Simulation summary

RuPtW (P4/nmm), in the unit cell of WPtCu | HSE06 hybrid DFT | electronic density of states near the Fermi level (within about 0.2 eV) 0.547 states/eV per atom
AlGaInSc (Pmmm) | AM05 | electronic density of states near the Fermi level (within about 0.2 eV) 0.427 states/eV per atom
AlCuScLi (F-43m), in the unit cell of LiScAuAl | HSE06 hybrid DFT | electronic density of states near the Fermi level (within about 0.2 eV) 0.127 states/eV per atom
Al2PtRu (P4/mmm) | mTASK | electronic density of states near the Fermi level (within about 0.2 eV) 0.127 states/eV per atom